crystal; system; functional; ¹¹B Fermi contact term A_iso [MHz]; A_dip(¹¹B) (A∥ = A_iso + 2A_dip) [MHz]; e²qQ/h for ¹¹B [MHz]; Voronoi spin population of the atom [electrons]
c-BN; copper incorporated on the boron sublattice, charge +1, spin 3/2, about Td symmetry, nucleus: B with 4 N at 1.56 to 1.57 Å, 3.62 Å from the atom with the most spin, mean of 6 alike; DD-PBE0 on HSE06 geometries; -0.33; 0.37; -0.09; 0.000